[r²SCAN on HSE06 geometries] beta-Ga2O3 (space group C2/m, monoclinic), manganese atom occupying a gallium lattice site, charge +1, spin 3/2, on the Ga site with 6 O at a mean 2.00 Å, about Cs symmetry, nucleus: Ga with 4 O at 1.82 to 1.87 Å, 3.35 Å from the atom with the most spin, mean of 2 alike (remark: the isotropic part lacks core polarization; in a test radical the isotropic part was over 25% off the all-electron value): gallium-69 contact hyperfine constant = 10.3 MHz, axial hyperfine coupling constant b of ⁶⁹Ga (with A∥ = a + 2b) = 0.96 MHz